DFT results

r²SCAN+D3(BJ) gives Cs2 Hg1 Na2 P2 [R-3m, no. 166] a minimum optical phonon frequency ω_min at the Γ point (imaginary modes negative) of 40.05 cm^-1, an average electronic part of the relative permittivity of 5.076 and a static refractive index n(0) averaged over directions of 2.253.

SevenNet-l3i5 (machine-learned potential) predicts that Ga1 Ru1 Zn1 [Pmmm, no. 47] has a minimum optical phonon frequency ω_min at the Γ point (imaginary modes negative) of 91.48 cm^-1.

DFT (PBEsol) predicts that MgAs2O6 [P-31m] (-2.4% uniaxial strain along [11-20]) has a minimum optical phonon frequency ω_min at the Γ point (imaginary modes negative) of 189.2 cm^-1.

PET-OMat-S (machine-learned potential) gives Ga4 P1 Sb3 [P3m1, no. 156] a minimum optical phonon frequency ω_min at the Γ point (imaginary modes negative) of 35.56 cm^-1.

DFT (PBEsol) predicts that Ba1 Hf4 O12 Sr3 [P4/mmm, no. 123] (constrained to the BaSr3Ti4O12 lattice) has a minimum optical phonon frequency ω_min at the Γ point (imaginary modes negative) of -117.5 cm^-1, an average electronic part of the relative permittivity of 4.634, a static refractive index n(0) averaged over directions of 2.153 and a birefringence Δn (ne − no) of -0.001.

EAM (force field) gives Co3 Cu1 Ti4 [Pmmm, no. 47] a minimum optical phonon frequency ω_min at the Γ point (imaginary modes negative) of 23.11 cm^-1.

DFT (PBEsol) gives Na4 P2 Ra1 [R-3m, no. 166] (-2% uniaxial deformation along [1-100]) a minimum optical phonon frequency ω_min at the Γ point (imaginary modes negative) of 54.23 cm^-1.

PET-OMat-S+D3(BJ) (machine-learned potential) gives Cl6 Cu2 Ge1 [R-3, no. 148] a minimum optical phonon frequency ω_min at the Γ point (imaginary modes negative) of 57.71 cm^-1.